DFT results

| Formula | Symmetry | Functional | Volume [Å³ per atom] |
|---|---|---|---|
| tetragonal ZrCo₂B₂ | I4/mmm, tetragonal | DFT-r2SCAN | 10 |
| CuAgAu4Zn2 | R-3m | DFT-r2SCAN | 16 |